Within optB88-vdW//rev-vdW-DF2, the reaction H2* → 2 H* on Ir(111) precovered with 7.8 Cl per nm² (1.03 nm² cell) (remark: the same calculation in rev-vdW-DF2 missed its lab check on clean surfaces' barriers; the search may have missed a lower arrangement of the layer; no saddle was found on the path) is found to have a barrier along the proposed path, relative to the adsorbed reactant of 0.18 eV, a peak energy of the proposed pathway relative to the adsorbed products at infinite separation of 0.35 eV and an apparent activation energy along the proposed path, relative to the reactant in the gas phase of 0.03 eV.
the reaction HBr* → Br* + H* on Si/Ti-terminated C54-TiSi2(131) (axes a < b < c) was studied in r2SCAN+rVV10//rev-vdW-DF2 (remark: the same calculation in rev-vdW-DF2 missed its lab check; probably too high; no saddle, as the path falls straight to the products; the top lies below the separated reactants or products), where its barrier along the proposed path, relative to the adsorbed reactant equals -0.12 eV and its apparent activation energy along the proposed path, relative to the reactant in the gas phase equals -0.85 eV.
Within RPBE//rev-vdW-DF2, the reaction NiCp(NO)* → Ni(NO)* + (Cp)* on Al-terminated Ni2Al3(10-11) (remark: it probably has a faster way to split; no saddle, and the path may rise further) is found to have a barrier along the proposed path, relative to the adsorbed reactant of 0.36 eV and an apparent activation energy along the proposed path, relative to the reactant in the gas phase of -1.55 eV.